Computed values

Calculations on a near-interface Si dangling bond with three O back-bonds at SiO$_{2}$/Si(110) (4.3 Å into the amorphous SiO2 from interface 2, total charge 0, reaction: Si-H + HF → Si-F + H2) with RPBE (remark: one path at one site in one model; the reactants have a lower arrangement; not checked against measurements) yield an E(initial) w.r.t. isolated passivated site (q = 0) + gas-phase HF of 0.58 eV.
Calculations on a Ge dangling bond with mixed back-bonding (two Si, one Ge) near SiO$_{2}$-covered relaxed Si$_{0.25}$Ge$_{0.75}$(001) (0.9 Å into the Si0.25Ge0.75 from interface 1, total charge 0, reaction: Ge-H + HF → Ge-F + H2) with DFT (r2SCAN) (remark: one path at one site in one model; an end point may not be fully relaxed; not checked against measurements) yield an E(initial) w.r.t. isolated passivated site (q = 0) + gas-phase HF of -0.26 eV, an energy of the activated complex (ref. charge-neutral passivated site alone and free HF) of 1.49 eV, an energy of the reaction end point, taking the isolated charge-neutral passivated site plus HF(g) as zero of 0.57 eV and a reaction energy ΔE$_{r}$ with non-interacting reactants and non-interacting products of -0.40 eV.